DFT results

formula  space group  case  functional  volume [Å³/atom]
CuPt-ordered Ga₂PAs  -  -  PBEsol+D3(BJ)  21
V₂PBr  Amm2  pressurized to 10 GPa  PET-OMat-S (machine-learned potential)  14
Al₃AsSb₂  Imm2  -  DFT (r2SCAN)  27
ZnSnN2  R3m  -  DFT (PBEsol)  13
Cu₂GaInO₄  P-3m1  -  DFT (PBEsol)  12
La₂Ag₂ZnSn  Pc  -  DFT (r2SCAN)  25
CrPd₃Co₂O₆  C2/m  biaxial ε∥ = -1.5%, (001) plane  DFT (PBEsol)  10
Mo₄SSe₇  P3m1  biaxial ε∥ = -2.4%, (0001) plane  PBE+D3(BJ)  19
Sn₂Si₃  Cm  biaxial ε∥ = +1%, (001) plane  DFT (r2SCAN)  26
BaSrO2  R-3m  P2/m order  rigid-ion Morse (force field)  19
LiTaF₃  P6₃/mmc  under uniaxial strain of -1.6% in the [1-100] direction  DFT (PBE)  18
KInPI  R3m  -  PET-OMat-S (machine-learned potential)  32